Calculated properties

- single HF molecule on ideal (defect-free) free-standing 2D InSe monolayer, saddle-point configuration for penetration: HSE06-D3(BJ) on r2SCAN+rVV10 geometries (remark: bonds of the sheet break open; the molecule splits and forms again on the way) calculated gap between the filled and empty levels at Γ (in a periodic sheet of 64 atoms) 2.47 eV
- one N atom on free-standing monolayer h-BN with a four-atom hole (one N and its three neighbours) whose 6 rim atoms are replaced by O, in its as-landed position: r2SCAN+rVV10 calculated gap between the filled and empty levels at Γ (in a periodic sheet of 68 atoms) 3.86 eV